Computed values

crystal	space group	method	remark	result
Sr3Zn4Ge4	Immm	r²SCAN	-	elastic constant (C11) 135 GPa; elastic constant (C12) 23.9 GPa; elastic constant (C13) 33.0 GPa; elastic constant (C22) 86.2 GPa; elastic constant (C23) 29.8 GPa; elastic constant (C33) 129 GPa
La₃Pd₄As₄	Immm	r²SCAN	-	elastic constant (C44) 54.6 GPa; elastic constant (C55) 38.1 GPa; elastic constant (C66) 40.2 GPa
Sc₂(CN₂)₃	C2/m	r²SCAN	-	elastic constant (C44) 32.3 GPa; elastic constant (C55) 44.0 GPa; elastic constant (C66) 71.4 GPa; elastic constant (C15) 20.5 GPa; elastic constant (C25) 8.6 GPa; elastic constant (C35) 1.7 GPa
Pd₅ZnS	P4/mmm	r²SCAN	-	elastic constant (C11) 219 GPa; elastic constant (C12) 144 GPa; elastic constant (C13) 128 GPa; elastic constant (C33) 225 GPa; elastic constant (C44) 46.5 GPa; elastic constant (C66) 81.3 GPa
MnPdCu6	P-6m2	r²SCAN	-	elastic constant (C11) 217 GPa; elastic constant (C12) 145 GPa; elastic constant (C13) 98.1 GPa; elastic constant (C33) 262 GPa; elastic constant (C44) 41.0 GPa
MnTi₂SbO₈	Cmmm	r2SCAN+U	-	elastic constant (C11) 447 GPa; elastic constant (C12) 8.4 GPa; elastic constant (C13) 150 GPa; elastic constant (C22) 392 GPa; elastic constant (C23) 124 GPa; elastic constant (C33) 471 GPa
SrAu₂Si₂	I4/mmm	r²SCAN	-	elastic constant (C11) 156 GPa; elastic constant (C12) 42.2 GPa; elastic constant (C13) 77.1 GPa; elastic constant (C33) 165 GPa; elastic constant (C44) 56.0 GPa; elastic constant (C66) 28.2 GPa
Cu₃TaNbO₈	P1	r²SCAN	-	elastic constant (C11) 250 GPa; elastic constant (C12) 122 GPa; elastic constant (C13) 104 GPa; elastic constant (C22) 259 GPa; elastic constant (C23) 86.4 GPa; elastic constant (C33) 149 GPa
TiNi₁₂Ge₃	P4/mmm	r²SCAN	-	elastic constant (C11) 300 GPa; elastic constant (C12) 170 GPa; elastic constant (C13) 174 GPa; elastic constant (C33) 295 GPa; elastic constant (C44) 126 GPa; elastic constant (C66) 124 GPa
Hf₃Rh₄Ag	R3̄m	r²SCAN	elastically unstable	elastic constant (C11) 263 GPa; elastic constant (C12) 181 GPa; elastic constant (C13) 135 GPa; elastic constant (C33) 294 GPa; elastic constant (C44) 7.3 GPa; elastic constant (C14) -48.7 GPa
SrHg₂	Imma	r²SCAN	-	elastic constant (C44) 10.7 GPa; elastic constant (C55) 17.5 GPa; elastic constant (C66) 10.4 GPa
C14H8Cl2	P-1	r2SCAN+rVV10	-	elastic constant (C44) 5.9 GPa; elastic constant (C55) 5.5 GPa; elastic constant (C66) 3.2 GPa; elastic constant (C14) -0.4 GPa; elastic constant (C15) 0.5 GPa; elastic constant (C16) -0.9 GPa
Mn₃O₄F₂	P2₁/c	r2SCAN+U	-	elastic constant (C11) 208 GPa; elastic constant (C12) 120 GPa; elastic constant (C13) 129 GPa; elastic constant (C22) 185 GPa; elastic constant (C23) 120 GPa; elastic constant (C33) 279 GPa
Ba₅Sr₁₂Ca	Cmmm	r²SCAN	-	elastic constant (C44) 2.8 GPa; elastic constant (C55) 11.4 GPa; elastic constant (C66) 12.4 GPa
BaLaMnTe₄	P2₁/m	r2SCAN+rVV10	-	elastic constant (C44) 17.9 GPa; elastic constant (C55) 21.2 GPa; elastic constant (C66) 13.8 GPa; elastic constant (C15) -10.0 GPa; elastic constant (C25) -0.1 GPa; elastic constant (C35) 3.4 GPa
Rb3Ca2BiO6	C2/m	r²SCAN	-	elastic constant (C46) 5.3 GPa
ZnS2O6F2	P-3	r2SCAN+rVV10	-	elastic constant (C11) 62.1 GPa; elastic constant (C12) 6.2 GPa; elastic constant (C13) 14.7 GPa; elastic constant (C33) 31.6 GPa; elastic constant (C44) 16.7 GPa; elastic constant (C14) -5.4 GPa
Na2CoSi4O10	P-1	r2SCAN+U	-	elastic constant (C24) -6.5 GPa; elastic constant (C25) -10.0 GPa; elastic constant (C26) -4.5 GPa; elastic constant (C34) -2.7 GPa; elastic constant (C35) -16.1 GPa; elastic constant (C36) -6.8 GPa
Pt₃Cu₇	C2/m	r²SCAN	-	elastic constant (C44) 93.1 GPa; elastic constant (C55) 41.2 GPa; elastic constant (C66) 88.3 GPa; elastic constant (C15) 18.8 GPa; elastic constant (C25) 10.3 GPa; elastic constant (C35) -30.0 GPa
Ba₂Au₂Al	C2/m	r²SCAN	-	elastic constant (C44) 8.9 GPa; elastic constant (C55) 13.8 GPa; elastic constant (C66) 12.5 GPa; elastic constant (C15) -3.0 GPa; elastic constant (C25) -0.2 GPa; elastic constant (C35) -3.3 GPa
Ag₂InAsSe₄	P1	r2SCAN+rVV10	-	elastic constant (C24) -3.2 GPa; elastic constant (C25) 3.0 GPa; elastic constant (C26) 2.4 GPa; elastic constant (C34) -0.9 GPa; elastic constant (C35) 2.1 GPa; elastic constant (C36) 2.7 GPa
Ag₂PbO₂	C2/c	r²SCAN	-	elastic constant (C44) 11.1 GPa; elastic constant (C55) 30.8 GPa; elastic constant (C66) 16.7 GPa; elastic constant (C15) 11.8 GPa; elastic constant (C25) 13.5 GPa; elastic constant (C35) 15.7 GPa
KCa(NH₂)₃	P2₁/c	r²SCAN	-	elastic constant (C44) 10.0 GPa; elastic constant (C55) 12.5 GPa; elastic constant (C66) 8.4 GPa; elastic constant (C15) -2.5 GPa; elastic constant (C25) -0.4 GPa; elastic constant (C35) -6.8 GPa
Mg₃PtAl₃Sn₂	P6̄2m	r²SCAN	-	elastic constant (C11) 120 GPa; elastic constant (C12) 47.3 GPa; elastic constant (C13) 45.5 GPa; elastic constant (C33) 132 GPa; elastic constant (C44) 33.9 GPa